Q: What does DFT-r2SCAN give for NaO3 (sodium ozonide) (space group Imm2)?
A: The hole mass (along b) is 13 m_e, the hole mass (along a) is 24 m_e and the hole mass (along c) is 42 m_e.

Task: estimate the DFT-r2SCAN result for Cu2O5Pt (space group C2/c).
Answer: nearest neighbours (Cu–O) 1.89 Å and nearest neighbours (Pt–O) 1.96 Å

Task: estimate the DFT-r2SCAN result for As3Pt4Sr2Zn (space group P-4m2).
Answer: unscreened plasma energy of free electrons 4.16 eV, least unscreened plasma energy over polarisations 3.40 eV, lowest plasmon 14.20 eV, plasmonic quality −ε1/ε2 at 633 nm 0.05, sunlight absorbed by an opaque piece 46 % and daylight through a 10 nm film 33 %

Q: What does DFT-r2SCAN give for Ga7Ir2Y3 (space group Cmmm)?
A: The theoretical band gap with spin-orbit coupling is 0.00 eV.

Q: What does DFT-r2SCAN give for Ni3Pt2Rh (space group P4/mmm)?
A: The unscreened plasma energy of free electrons is 6.62 eV, the least unscreened plasma energy over polarisations is 5.68 eV, the lowest plasmon is 22.95 eV, the plasmonic quality −ε1/ε2 at 633 nm is 0.70, the sunlight absorbed by an opaque piece is 26 % and the daylight through a 10 nm film is 17 %.

Q: What does r²SCAN+rVV10 give for At2Gd2Ge (space group P-3m1)?
A: The mean Bader charge (Gd) is 1.63 e, the mean Bader charge (Ge) is -1.97 e and the mean Bader charge (At) is -0.65 e.

Task: estimate the r²SCAN shifted to the HSE06 gap result for K4Mo4O16Th (space group I4_1/a).
Answer: onset of direct absorption at 1 per μm 5.64 eV, theoretical onset above band gap 0.09 eV, onset of direct absorption at 10 per μm 5.77 eV, direct absorption at 589 nm 0.00 per μm and efficiency of an ideal solar cell 0.5 μm thick by direct absorption 0.0 %

Task: estimate the DFT-r2SCAN result for CoLaNi2 (space group R3m).
Answer: mean Bader charge (La) 1.40 e, mean Bader charge (Co) -0.33 e and mean Bader charge (Ni) -0.54 e